Compound & Space group & Functional & Result \\
\hline
Pu$_{2}$ClF$_{4}$ & R$\bar{3}$m & HSE06 hybrid DFT & theoretical least direct gap 0.11 eV \\
LiAg$_{3}$HfS$_{4}$ & P$\bar{4}$3m & r2SCAN meta-GGA & formation energy -0.84 eV/atom \\
Sc$_{5}$Ru$_{4}$Hg & P4/mmm & r2SCAN meta-GGA & interband ε2 (3 eV) 14; interband ε2 (5 eV) 12 \\
SrBiSe$_{3}$ & C2/m & r²SCAN+rVV10 & mean electron effective mass 0.23 m_e \\